Simulation summary

| Crystal | Space group | System | Functional | Result |
|---|---|---|---|---|
| HfGeSi$_4$N$_8$ | Pm | +0.75% uniaxial strain along [010] | PBEsol | longest Hf–X distance (X = first-shell neighbor) 2.035 angstrom; mean strain normal to the load axis -0.157 % |
| ZnHgCdS$_3$ | P3m1 | -2.4% biaxial strain in the (0001) plane | PBEsol | lowest Γ-point phonon frequency excluding acoustic modes (imaginary reported as negative) 26.21 1/cm |
| Cr3Si | Pm-3n | - | LDA | lowest Γ-point phonon frequency excluding acoustic modes (imaginary reported as negative) 219.1 1/cm |
| AlCuTi$_2$ | P3m1 | - | PBEsol | theoretical energy gap 0.00 eV |
| Ni$_2$Pd | C2/c | +1.6% biaxial strain in the (010) plane | PET-OMat-S (machine-learned potential) | energy relative to the unstrained structure 6.347 meV/atom; avg. in-plane stress (+ = tension) 5.016 GPa |
| YLaO$_3$ | P3m1 | +1% uniaxial strain along [0001] | PBEsol | mean strain normal to the load axis -0.253 % |
| ordered TiSi$_{0.75}$Ge$_{0.25}$ | P2/m | +2% biaxial strain in the (100) plane | r²SCAN | DOS within ~0.2 eV of E$_F$ 0.497 states/eV per atom; energy relative to the unstrained structure 8.450 meV/atom; avg. in-plane stress (+ = tension) 4.233 GPa |
| RbLuSe2 | R-3m | +2.25% shear strain between [11-20] and [1-100] | PBE | mean NN distance 2.981 angstrom; shortest center-to-vertex distance in the Lu coordination polyhedron 2.834 angstrom; longest Lu–X distance (X = first-shell neighbor) 2.866 angstrom |
| Cd4S2SeTe | P3m1 | P3m1 order with 10% unlike pairs | PBE | theoretical energy gap 0.00 eV |
| MoW$_3$Se$_4$Te$_4$ | Pmm2 | - | PBE+D3(BJ) | lattice parameter a 3.394 angstrom; unit-cell parameter b 13.40 angstrom; lattice parameter c 5.864 angstrom; calculated density 9.178 g cm⁻³; mean NN distance 2.596 angstrom; shortest center-to-vertex distance in the Mo coordination polyhedron 2.547 angstrom |
| Ce2CdSnO6 | R3 | - | r²SCAN | formation energy -2.53 eV per atom |
| HgMgS2 | P63mc | - | LDA | elastic stiffness constant C$_{13}$ 45.54 GPa; elastic stiffness constant C$_{33}$ 91.18 GPa; elastic stiffness constant C$_{44}$ 12.97 GPa; VRH Poisson's ratio 0.385; longitudinal wave velocity of the polycrystalline aggregate 4.038 km/s; S-wave velocity of the polycrystalline material 1.746 km/s |